First-principles data

With r2SCAN+rVV10 with HSE06 band edges, we obtain for tetragonal NbAs(101) on top of orthorhombic SrGa2Te4(110), fit 2 (remark: this method failed a lab check: a barrier's change between two metals on one substrate) a barrier height Φ_Bn of 0.352 eV and a barrier height Φ_Bp of 0.495 eV. Calculations on an orthorhombic Rb2Se3(010)/cubic NaCl(100) junction with r2SCAN+rVV10 with HSE06 band edges yield a VBM of the film relative to the substrate of 3.12 eV and a CBM of the film relative to the substrate of -2.02 eV. With r2SCAN+rVV10 with HSE06 band edges, we obtain for P-3m1 Li2CeP2(0001) on Fd-3m Ge(111) a VBM of the film relative to the substrate of -0.249 eV and a CBM of the film relative to the substrate of 0.516 eV. With r2SCAN+rVV10 with HSE06 band edges, we obtain for tetragonal TiAl3(101) on top of tetragonal HgCdTe2(001) [zincblende (100)] (remark: this method failed a lab check: a barrier's change between two metals on one substrate) a barrier height Φ_Bn of -0.287 eV and a barrier height Φ_Bp of 0.719 eV. With r2SCAN+rVV10 with HSE06 band edges, we obtain for monolayer MoSe2 on Ag(100) (remark: this method failed a lab check: a barrier's change between two contacts, against spectra) a barrier height Φ_Bn of 0.521 eV and a barrier height Φ_Bp of 1.28 eV. Calculations on R-3m CdCl2(0001) on Pnma GeSe(100) with r2SCAN+rVV10 yield a work of separation W_sep of 0.227 J/m², a d_min (film–substrate) of 3.39 Å and an interface dipole of -0.0747 eV. Calculations on La3Sb on top of ZrO2 with r2SCAN meta-GGA (remark: a learned potential made the glass; this method failed a lab check: effective work function on HfO₂) yield an effective work function of 3.52 eV. With r2SCAN+rVV10 with HSE06 band edges, we obtain for Fm-3m Al(100) on P-43m Cu3NbSe4(100) (remark: this method failed a lab check: a barrier's change between two metals on one substrate) a barrier height Φ_Bn of 0.570 eV and a barrier height Φ_Bp of 1.58 eV. With r2SCAN+rVV10 with HSE06 band edges, we obtain for a columbite MgNb2O6(110)/Ruddlesden-Popper Ba2ZrS4(001) junction a VBM of the film relative to the substrate of -1.85 eV and a CBM of the film relative to the substrate of 1.97 eV. Calculations on Ba4O3 in R-3m with r2SCAN meta-GGA (remark: the crystal is unstable) yield an energy released upon reaction with solid Ni of 0.25 eV per Ni atom. With r2SCAN+rVV10, we obtain for tetragonal Cu2CdSiTe4(001) with a fcc Pd(100) overlayer (remark: this method failed a lab check: work of separation) a work of separation W_sep of 2.26 J/m². With r2SCAN meta-GGA, we obtain for Sr2YO3 in Immm a G of 71 GPa and a tensile modulus of 176 GPa.